The adsorbed product of the step O-H* + O-BCl2* → (O)2BCl* + HCl (earlier: BCl3 binds at O-H and loses Cl as HCl) on a-InGaZnO<sub>4</sub> (6.9 OH/nm²) (surface concentration Γ = 0.86 nm⁻²) was studied in r2SCAN on r2SCAN+rVV10 geometries (remark: one small patch, and a learned potential made the glass; the surface is metastable, as it has a lower form; the product may have lower forms), where its adsorption-induced vacuum level shift ΔE<sub>vac</sub> (relative to the surface without adsorbate) equals 0.70 eV.
Bi incorporated on the Ni sublattice in cubic NiSi<sub>2</sub> (nickel silicide) (space group Fm-3m) (rich limits from the elemental reference phases or the onset of spontaneous vacancy formation, neglecting secondary compound phases) was studied in r2SCAN (remark: not checked against measurements), where its dissolution energy of Bi from bulk Bi (Ni-rich) equals 7.12 eV and its dissolution energy of Bi from bulk Bi (Si-rich) equals 6.78 eV.
Within harmonic transition-state theory on RPBE//rev-vdW-DF2, the bond-breaking step N<sub>2</sub>O* → N<sub>2</sub>* + oxygen adatom on rhodium (111) with a preadsorbed CO density of 9.9 nm⁻² (simulation cell of 1.01 nm² in the surface plane) (remark: the saddle is mainly another motion than the bond's breaking) is found to have a 300 °C reverse rate constant per site at unit coverages, log10(k/s⁻¹) of -10.4 and a log10(s<sub>r</sub>) at 300 °C, with s<sub>r</sub> the reactive sticking coefficient without blocking by the layer of -18.2.
Within rev-vdW-DF2 on r2SCAN+rVV10 geometries, one Ar atom in amorphous-phase La<sub>2</sub>Si<sub>2</sub>O<sub>7</sub> (most favorable site in one cell, center to nearest glass atom 2.51 Å before insertion, shortest contact after insertion 2.65 Å for Ar–O) (remark: not checked against measurements; a learned potential made the glass) is found to have a dissolution energy (referenced to the free gas, negative if favorable) of 0.80 eV.
oxygen vacancy near the Al<sub>2</sub>SiO<sub>5</sub>/GaN(0001) interface (2.5 Å into a-Al<sub>2</sub>SiO<sub>5</sub> from interface 2, N-face GaN(000-1)/a-Al<sub>2</sub>SiO<sub>5</sub>, site bonded to 1 Al and 1 Si) was studied in r2SCAN (remark: one site in one model; a metastable level in HSE06; not converged with the cell's size; the same calculation in HSE06 missed its lab check), where its thermodynamic charge transition level ε(+1/0) referenced to the GaN valence band maximum equals 1.55 eV.
the surface reaction Mo(C<sub>6</sub>H<sub>6</sub>)(CO)<sub>3</sub>* → Mo(cyclo[CCHCHCHCHCH])(CO)<sub>3</sub>* + H* on Mo(110) with a preadsorbed CO coverage of 9.1 per nm² (simulation cell of 1.75 nm² in the surface plane) was studied in r2SCAN+rVV10//rev-vdW-DF2 (remark: the same calculation in rev-vdW-DF2 missed its lab check on clean surfaces' barriers; the barrier may be too high, as the path starts above the reactants' lowest state), where its intrinsic activation energy of the surface step, from the adsorbed reactant equals 2.95 eV.
Within optB88-vdW//rev-vdW-DF2, the reaction HfCp2Cl2* → HfCpCl2* + (Cp)* on Hf/N-terminated HfN(100) (remark: the same calculation in rev-vdW-DF2 missed its lab check; DFT didn't follow the whole path) is found to have an intrinsic activation energy of the surface step, from the adsorbed reactant of 0.02 eV and a TS energy vs. gas-phase reactant of -1.97 eV.
an O vacancy near the interface of amorphous SiO2 on amorphous InGaZnO4 (model 2) (1.8 Å into the amorphous SiO2 from interface 1, total charge 0, reaction: among the atoms of Si-Si + H2S, a step that breaks In-O, In-O, In-O, Zn-O, O-H and Si-S and forms In-O, In-O, In-O, In-S, Zn-S, Zn-O and Si-H) was studied in r2SCAN (remark: one path at one site in one model; may include a change elsewhere in the stack; only one step of a longer route, starting from an intermediate; not checked against measurements), where its final-state energy relative to the isolated neutral site and gas-phase H<sub>2</sub>S equals -3.32 eV.
the surface reaction SiIOCH<sub>3</sub>* → CH<sub>3</sub>O* + SiI* on the Si termination of HfSi(210) indexed with b < c < a was studied in optB88-vdW//rev-vdW-DF2 (remark: the same calculation in rev-vdW-DF2 missed its lab check), where its intrinsic activation energy of the surface step, from the adsorbed reactant equals 0.54 eV.
Y on Hf's site next to Y on Zr's site in HfZrO4 (space group Pc) (an ordered alloy, in its lowest form at each charge) was studied in DD-r2SCAN (remark: the pair may not be bound; not checked against measurements), where its V<sub>rel</sub> (q = -2, E<sub>F</sub> = VBM) equals 14.7 Å³, its charge-state -2 relaxation volume, Fermi level pinned to the conduction band edge equals 10.4 Å³, its strain derivative of the defect formation energy, dE_f/dε, for biaxial tension in the (001) plane, q = -2, E<sub>F</sub> at the VBM equals -261 meV/% and its slope of defect formation energy vs. tensile strain, uniaxial stress along [100], charge -2, Fermi level at the valence band edge equals -24 meV/%.
The K interstitial in quartz-type GeO<sub>2</sub> was studied in DD-RSH-CAM, where its distance between K and its nearest neighbor O in the +1 charge state equals 2.39 angstrom and its distance between K and its nearest neighbor O in the 0 charge state equals 2.40 angstrom.
Within r2SCAN ΔSCF on r2SCAN+rVV10 geometries, an O atom (bonded to H and C, and to 2 Ta of the surface) of intact adsorbed hexafluoroacetylacetone (enol) on clean Ta(110) (surface concentration Γ = 0.81 nm⁻²) (remark: not checked against measurements) is found to have a core-level O 1s binding-energy shift (relative to O bonded to H and C in gaseous Hhfac, after adding the adsorbate-free surface's work function) of -1.28 eV, an initial-state part of the O 1s shift (relative to O bonded to H and C in gaseous Hhfac, after adding the adsorbate-free surface's work function) of 1.46 eV and a final-state (screening) part of the O 1s shift (relative to O bonded to H and C in gaseous Hhfac, after adding the adsorbate-free surface's work function) of -2.74 eV.